Computed values

crystal	space group	case	theory	bulk modulus K [GPa]	experiment
K3Li3P2	R-3m	-	DFT-r2SCAN	20	-
C-type lutetium oxide	-	-	DFT-r2SCAN	163	bulk modulus 138.96 GPa (Mn2O3 type, polycrystal, 293 K, isothermal, 96% dense, resonance)
cubic Cu₆CdO₈	Fm3̄m	-	DFT-r2SCAN	146	-
Zr2NiP	P21/m	-	DFT-r2SCAN	162	-
RbSrBO3	P213	-	DFT-r2SCAN	34	-
Ta2MoOs	Fm-3m	-	DFT-r2SCAN	279	-
rhombohedral Zr₂Cu₂Be₁₅	R3̄m	-	DFT-r2SCAN	135	-
orthorhombic HfIrGe	Pnma	spin-restricted	DFT-r2SCAN	211	-
orthorhombic PCl₂F	Pnma	-	r2SCAN+rVV10	8	-
hexagonal Ba₂Sr(CO₃)₃	P6₃mc	-	DFT-r2SCAN	50	-
CaTi2O4	Cmcm	-	DFT-PBEsol	198	-
Ga2GeTe	I-42d	-	DFT-r2SCAN	53	-